According to r²SCAN, In replacing Rh in L10 RhV (1-in-16 replacement) has a near-Fermi-level density of states (DOS, window half-width ≈ 0.4 eV) of 0.932 states/eV per atom. At the HSE level, Pd6LaSi4 [#187] shows a near-Fermi-level density of states (DOS, window half-width ≈ 0.4 eV) of 0.358 states/eV per atom. At the HSE level, WMoTa2Si2C6 [#8] shows a near-Fermi-level density of states (DOS, window half-width ≈ 0.4 eV) of 0.260 states/eV per atom and a formation energy referenced to the P3m1 phases of TaMoSiC3 and TaWSiC3 of -4.292 meV/atom. According to r²SCAN, CoRhIrV [#10] has a near-Fermi-level density of states (DOS, window half-width ≈ 0.4 eV) of 0.692 states/eV per atom, a VRH shear modulus G of 183.6 GPa, a Hill-averaged Young's modulus of 456.8 GPa, a Poisson's ratio νH in the Hill approximation of 0.244, an isotropic aggregate VP of 6.391 km s⁻¹ and a S-wave velocity of the polycrystalline material of 3.717 km s⁻¹. According to r²SCAN+D3(BJ)-ATM, a neutral N interstitial in BaAuZnIn [R3m] (32-atom cell) has a near-Fermi-level density of states (DOS, window half-width ≈ 0.4 eV) of 0.511 states/eV per atom. According to vdW-DF-cx, a neutral Ti vacancy (site 3 of 3) in Ti5Ta3C4 [R3m] (24-atom cell) (remark: doubtful: the average over energy may be far from the value at the Fermi level itself, and can even change the other way) has a near-Fermi-level density of states (DOS, window half-width ≈ 0.4 eV) of 0.617 states/eV per atom. At the DFT-LDA level, Sn2CuAu [#164] shows a near-Fermi-level density of states (DOS, window half-width ≈ 0.4 eV) of 0.329 states/eV per atom. According to r²SCAN, neutral antisite Ru on the Ga sublattice in Ga2RuY6 [#157] (27 atoms/cell) (remark: doubtful: the average over energy may be far from the value at the Fermi level itself, and can even change the other way) has a near-Fermi-level density of states (DOS, window half-width ≈ 0.4 eV) of 0.913 states/eV per atom. According to r²SCAN+SOC, Ti replacing Zr (8-fold site) in Ga3Zr5 [#193] (1-in-20 replacement) has a near-Fermi-level density of states (DOS, window half-width ≈ 0.4 eV) of 0.879 states/eV per atom. At the DFT-LDA level, Ga substituting for Al (site 2 of 3) in CoAl5 [P-3m1] (1 in 20) shows a near-Fermi-level density of states (DOS, window half-width ≈ 0.4 eV) of 0.505 states/eV per atom, a spin polarisation in the vicinity of the Fermi level of -17.57 %, a total spin magnetic moment of the cell of 2.339 μB and a highest spin moment of any atom of 0.615 μB. At the GGA-PBEsol level, Ag4CaP2 [#136] shows a near-Fermi-level density of states (DOS, window half-width ≈ 0.4 eV) of 0.162 states/eV per atom, a VRH shear modulus G of 36.67 GPa, a Hill-averaged Young's modulus of 97.60 GPa, a C11 of 148.5 GPa, a C12 of 66.85 GPa and a C13 of 73.01 GPa. According to LAK, a neutral vacancy on the Al sublattice in Al2Ir3Mn [#123] (24 atoms/cell) has a near-Fermi-level density of states (DOS, window half-width ≈ 0.4 eV) of 0.457 states/eV per atom, a spin polarisation in the vicinity of the Fermi level of -5.04 %, a total spin magnetic moment of the cell of 0.350 μB and a highest spin moment of any atom of 3.888 μB. According to WC, Al replacing Ta in GaTa2C MAX phase (1-in-16 replacement) has a near-Fermi-level density of states (DOS, window half-width ≈ 0.4 eV) of 0.337 states/eV per atom. According to r²SCAN, Pd replacing Pt (site 2 of 2) in AlPt2 [#62] (12.5% Pd doping) has a near-Fermi-level density of states (DOS, window half-width ≈ 0.4 eV) of 0.339 states/eV per atom. At the r²SCAN level, A15 IrV3 shows a near-Fermi-level density of states (DOS, window half-width ≈ 0.4 eV) of 0.726 states/eV per atom. According to r²SCAN+rVV10, I replacing Te (site 2 of 4) in Mo3NbSe4Te4 [#156] (6.25% I doping) has a near-Fermi-level density of states (DOS, window half-width ≈ 0.4 eV) of 0.238 states/eV per atom. At the r²SCAN+D3(BJ) level, neutral N in an interstitial position in TiScP [#129] (48 atoms/cell) shows a near-Fermi-level density of states (DOS, window half-width ≈ 0.4 eV) of 0.700 states/eV per atom. According to GGA-PBEsol, ZrPtAl [P-62c] has a near-Fermi-level density of states (DOS, window half-width ≈ 0.4 eV) of 0.475 states/eV per atom. According to GGA-PBEsol, Pt substituting for Pd in Ca3PdAg2 [P4/mmm] (1 in 4) has a near-Fermi-level density of states (DOS, window half-width ≈ 0.4 eV) of 0.551 states/eV per atom. According to r²SCAN+rVV10, Au replacing Pt (site 3 of 4) in Zn2Pt9Hf [#123] (1-in-18 replacement) has a near-Fermi-level density of states (DOS, window half-width ≈ 0.4 eV) of 0.613 states/eV per atom. According to DFT-LDA, Zn replacing Ga in GaMo2C MAX phase [#194] (1-in-8 replacement) has a near-Fermi-level density of states (DOS, window half-width ≈ 0.4 eV) of 0.581 states/eV per atom. At the GGA-PBEsol level, Ti3Ta5C8 [#12] shows a near-Fermi-level density of states (DOS, window half-width ≈ 0.4 eV) of 0.305 states/eV per atom. At the HSE06+D3(BJ) level, In6Se7S [C2/m] (close pair) shows a near-Fermi-level density of states (DOS, window half-width ≈ 0.4 eV) of 0.149 states/eV per atom. According to HSE, Hf replacing Ti (14-fold site) in RuTi3 [#123] (1-in-24 replacement) has a near-Fermi-level density of states (DOS, window half-width ≈ 0.4 eV) of 0.792 states/eV per atom.